Simulation summary

N occupying a lattice O site in a metal/oxide/metal stack of monoclinic HfO$_2$(010) with W(110) contacts and a surplus of 5.6 O atoms per nm², 1.7 Å from the electrode's outer plane at interface 1, at a site bonded to 2 Hf + 2 W, 9.4×10¹³ per cm²; GGA-PBEsol (remark: one site in one model; only its sign was checked against measurements); electron Schottky barrier shift (positive if the effective work function rises) 0.10 eV
Cl on O's site in a stack of amorphous Al2O3 between Mo(110) electrodes with 6.2 more O per nm², 1.5 Å from the electrode's outer plane at interface 1, at a site bonded to 1 Al + 3 Mo, 8.9×10¹³ per cm²; HSE (remark: one site in one model; includes a wider rearrangement of the stack; only its sign was checked against measurements); electron Schottky barrier shift (positive if the effective work function rises) -0.13 eV
substitutional La on the Ti site in the TiN(001)/m-ZrO$_2$(010)/TiN(001) MIM stack, O-rich by 5.5 per nm², in the electrode's outer plane at interface 1, at a site bonded to 5 N + 1 O, 9.2×10¹³ per cm²; GGA-PBEsol (remark: one site in one model; only its sign was checked against measurements); electron Schottky barrier shift (positive if the effective work function rises) 0.05 eV
interstitial N in a stack of monoclinic HfO$_2$(010) sandwiched between TiN(001) electrodes, 2.1 Å from the electrode's outer plane at interface 1, 9.4×10¹³ per cm²; HSE (remark: one site in one model; the defect moves or rebonds away from this site; includes a wider rearrangement of the stack; only its sign was checked against measurements); electron Schottky barrier shift (positive if the effective work function rises) 0.58 eV
nitrogen vacancy in an O-excess (4.8 nm⁻²) stack of amorphous Al$_2$O$_3$ between TaN(001) electrodes, 4.4 Å inside the electrode from interface 1, at a site bonded to 6 Ta, 8.0×10¹³ per cm²; GGA-PBEsol (remark: one site in one model; only its sign was checked against measurements); electron Schottky barrier shift (positive if the effective work function rises) 0.12 eV
interstitial boron in a monoclinic HfO$_2$(001) stack between Ti$_3$AlC(001) electrodes, in the electrode's outer plane at interface 1, 7.5×10¹³ per cm²; GGA-PBEsol (remark: one site in one model; the oxide holds a little charge at the Fermi level; only its sign was checked against measurements); electron Schottky barrier shift (positive if the effective work function rises) 0.07 eV
Al on N's site in a stack of orthorhombic Hf0.5Zr0.5O2 between TiN(111) electrodes with 5.6 more O per nm², in the electrode's outer plane at interface 1, at a site bonded to 6 Ti, 6.3×10¹³ per cm²; HSE (remark: one site in one model; the defect moves or rebonds away from this site; run without spin; only its sign was checked against measurements); electron Schottky barrier shift (positive if the effective work function rises) 0.05 eV
oxygen vacancy in a stack of (001)-oriented monoclinic HfO$_2$ between two TaN(001) electrodes, 2.0 Å from the electrode's outer plane at interface 1, at a site bonded to 2 Hf + 1 Ta, 7.5×10¹³ per cm²; GGA-PBEsol (remark: one site in one model; the defect moves or rebonds away from this site; only its sign was checked against measurements); electron Schottky barrier shift (positive if the effective work function rises) 0.05 eV
Ru on Al's site in a stack of amorphous Al2O3 between Ru(0001) electrodes, 2.0 Å from the electrode's outer plane at interface 1, at a site bonded to 3 O + 2 Ru, 10.5×10¹³ per cm²; LAK (remark: one site in one model; only its sign was checked against measurements); electron Schottky barrier shift (positive if the effective work function rises) 0.47 eV
C on O's site in a stack of amorphous HfO2 and amorphous SiO2 between TiN(001) electrodes with 1.7 more O per nm², 2.1 Å from the electrode's outer plane at interface 1 (with the amorphous HfO2), at a site bonded to 2 Hf + 1 Ti, 8.6×10¹³ per cm²; r²SCAN (remark: one site in one model; includes a wider rearrangement of the stack; only its sign was checked against measurements); electron Schottky barrier shift (positive if the effective work function rises) 0.00 eV
Pt vacancy in a stack of amorphous HfO2 between Pt(111) electrodes, in the electrode's outer plane at interface 1, at a site bonded to 1 O + 9 Pt, 9.9×10¹³ per cm²; r²SCAN (remark: one site in one model; only its sign was checked against measurements); electron Schottky barrier shift (positive if the effective work function rises) -0.04 eV
interstitial F in a stack of amorphous SiO$_2$ between Ru(0001) electrodes with 1.1 more O per nm², 1.7 Å from the electrode's outer plane at interface 1, 10.5×10¹³ per cm²; LAK (remark: one site in one model; only its sign was checked against measurements); electron Schottky barrier shift (positive if the effective work function rises) 0.13 eV
H_O substitution in the W(110)/amorphous Al$_2$O$_3$/W(110) sandwich containing 6.2 extra O per nm², 1.5 Å from the electrode's outer plane at interface 1, at a site bonded to 1 Al + 3 W, 8.8×10¹³ per cm²; GGA-PBEsol (remark: one site in one model; the defect moves or rebonds away from this site; another form of the defect shifts it differently; only its sign was checked against measurements); electron Schottky barrier shift (positive if the effective work function rises) 0.18 eV
interstitial H in a stack of amorphous Ta2O5 between TiN(001) electrodes, 1.1 Å from the electrode's outer plane at interface 1, 8.6×10¹³ per cm²; HSE (remark: one site in one model; the oxide holds a little charge at the Fermi level; only its sign was checked against measurements); electron Schottky barrier shift (positive if the effective work function rises) -0.04 eV
O_i in a stack of amorphous SiO$_2$ between Mo(110) electrodes at 1.8 excess O per square nanometre, 1.4 Å from the electrode's outer plane at interface 2, 8.9×10¹³ per cm²; GGA-PBEsol (remark: one site in one model; includes a wider rearrangement of the stack; only its sign was checked against measurements); electron Schottky barrier shift (positive if the effective work function rises) 0.06 eV
N on O's site in a stack of amorphous Al2O3 between TiN(001) electrodes, 2.1 Å from the electrode's outer plane at interface 1, at a site bonded to 3 Al + 1 Ti, 8.6×10¹³ per cm²; GGA-PBEsol (remark: one site in one model; includes a wider rearrangement of the stack; only its sign was checked against measurements); electron Schottky barrier shift (positive if the effective work function rises) 0.17 eV
interstitial H in a stack of orthorhombic Hf0.5Zr0.5O2 between W(001) electrodes with 6.0 more O per nm², in the electrode's outer plane at interface 1, 7.5×10¹³ per cm²; r²SCAN (remark: one site in one model; only its sign was checked against measurements); electron Schottky barrier shift (positive if the effective work function rises) 0.00 eV
aluminum substituted for tungsten in a stack of amorphous SiO$_2$ sandwiched between W(110) electrodes with 1.8 extra oxygen atoms per square nanometer, in the electrode's outer plane at interface 1, at a site bonded to 2 O + 8 W, 8.8×10¹³ per cm²; GGA-PBEsol (remark: one site in one model; only its sign was checked against measurements); electron Schottky barrier shift (positive if the effective work function rises) 0.05 eV
interstitial oxygen in a monoclinic HfO$_2$(001) stack between TaC(001) electrodes, 2.6 Å from the electrode's outer plane at interface 1, 7.5×10¹³ per cm²; HSE (remark: one site in one model; the defect moves or rebonds away from this site; includes a wider rearrangement of the stack; only its sign was checked against measurements); electron Schottky barrier shift (positive if the effective work function rises) 0.34 eV